Simulation summary

We ran LAK on MnCoFe2Pd6Ni6 in I4mm (remark: doubtful: it includes the strain energy of another functional's geometry) and found that its mixing energy relative to MnFePd3Ni3 and CoFePd3Ni3 in the P4mm structure is -15.82 meV per atom.